Calculated properties

Calculations on the gas-phase protolysis MoH2(EtCp)2 + HCOOH → MoH(EtCp)2(HCOO) + H2 with ωB97M-V//ωB97X-D3(BJ) yield an Eckart tunnelling correction κ for the highest-energy TS at 100 °C of 1.2, an Eckart tunnelling correction κ for the highest-energy TS at 200 °C of 1.1, an Eckart tunnelling correction κ for the highest-energy TS at 300 °C of 1.1 and an Eckart tunnelling correction κ for the highest-energy TS at 400 °C of 1.1. With ωB97M-V//ωB97X-D3(BJ), we obtain for the gas-phase protolysis WO(NH2)2F2 + NH3 → WO(NH2)3F + HF an Eckart tunnelling correction κ for the highest-energy TS at 100 °C of 1, an Eckart tunnelling correction κ for the highest-energy TS at 200 °C of 1, an Eckart tunnelling correction κ for the highest-energy TS at 300 °C of 1 and an Eckart tunnelling correction κ for the highest-energy TS at 400 °C of 1. With ωB97M-V//ωB97X-D3(BJ), we obtain for the gas-phase oxidative addition of CH₄ to Ir(Me-amd)(CO)₂ to give IrH(Me-amd)(CH₃)(CO)₂ (Me-amd: N,N'-dimethylacetamidinate) an Eckart tunnelling correction κ for the highest-energy TS at 100 °C of 1.9, an Eckart tunnelling correction κ for the highest-energy TS at 200 °C of 1.5, an Eckart tunnelling correction κ for the highest-energy TS at 300 °C of 1.3 and an Eckart tunnelling correction κ for the highest-energy TS at 400 °C of 1.2. Calculations on the gas-phase protolysis Al(CH₃CH(CH₃)O)(CH₃)₂ + PH₃ → Al(CH₃CH(CH₃)O)(CH₃)(PH₂) + CH₄ with ωB97M-V//ωB97X-D3(BJ) yield an Eckart tunnelling correction κ for the highest-energy TS at 100 °C of 3.8, an Eckart tunnelling correction κ for the highest-energy TS at 200 °C of 2.1, an Eckart tunnelling correction κ for the highest-energy TS at 300 °C of 1.6 and an Eckart tunnelling correction κ for the highest-energy TS at 400 °C of 1.4.